Crystal  Space group  Case  Method  Remark  Result  experiment
Ta3Mo  Immm, no. 71  -  DFT (PBEsol)  -  ΔHf -0.10 eV/atom  -
face-centered cubic gold  -  substitutional indium atom, 1 out of 27  OFR2  doubtful  density of electronic states g(E) within roughly 0.4 eV on either side of the Fermi level 0.266 states/eV per atom  -
geikielite (MgTiO3)  R-3  Au substituting for Mg, 1 in 8  r2SCAN+D3(BJ)  -  calculated widest band gap in the vicinity of the Fermi level 1.348 eV; calculated electronic gap between occupied and empty levels 0.823 eV  undoped MgTiO3 (geikielite, R-3): band gap = 3.7 eV
Ba3IrO6  -  (010) film, about 12 Å thick (on the ordered crystal's own axes), with Se for the outermost O  DFT (PBEsol)  -  magnetic moment per atom 0.20 Bohr magnetons per atom  -
manganese carbodiimide (MnCN2)  R-3m, no. 166  arsenic incorporated on the nitrogen sublattice, 1 out of 16  AK13  -  total magnetic moment per cell 0.000 μB; largest on-site spin moment 4.586 μB  -
LaNbSi3(11-20) slab  P63/mmc, no. 194  9.3 Å thick layer  DFT (PBEsol)  -  WF 4.30 eV  -
Pb4SnS5  I4/m  -  DFT (PBEsol)  -  G_VRH 33.07 GPa; VRH Young's modulus 83.82 GPa; C11 131.6 GPa; C12 32.11 GPa; C13 15.53 GPa; C33 150.2 GPa  -
Ag3Te2(101) slab  P-421m, no. 113  8.3 Å thick layer  HSE06 hybrid DFT  -  calculated E_gap 0.00 eV  -
ordered Sn0.5Ge0.5  Pmma, no. 51  -  r2SCAN meta-GGA  -  volume 28.9 Å³ per atom  -
ordered AlAs0.6Sb0.4(11-20) slab  R3m, no. 160  8.3 Å thick layer  HSE06 hybrid DFT  -  calculated E_gap 1.50 eV  -
In3AlSbAs3  Amm2, no. 38  -  PET-OMAD-S (machine-learned potential)  -  B0 53 GPa  -
AuGaTe3(110) slab  P-1, no. 2  13.3 Å thick layer  DFT-LDA  doubtful: it includes the strain energy of another functional's geometry  surface energy per unit area 0.48 J m-2  -
MgHgZn2Te2Se2  P1, no. 1  -  DFT (PBEsol)  -  volume 27.6 Å³ per atom  -
CoPtGe4  R-3m  (11-20) surface, 6.1 Å film  r2SCAN meta-GGA  -  mean distance to the closest neighbouring atom 2.397 Å; z_max − z_min of the slab's atomic positions 4.216 Å; shortest interatomic contact 2.353 Å  -
Ga3Al2N2P3  I-4m2, no. 119  neutral interstitial gallium, 50-atom cell, chemical potentials of the pure elements  PET-MAD-S 1.6 (machine-learned potential)  -  ΔEf 2.26 eV  -
orthorhombic MnAl6  -  -  DFT (PBEsol)  -  density of electronic states g(E) within roughly 0.4 eV on either side of the Fermi level 0.337 states/eV per atom  -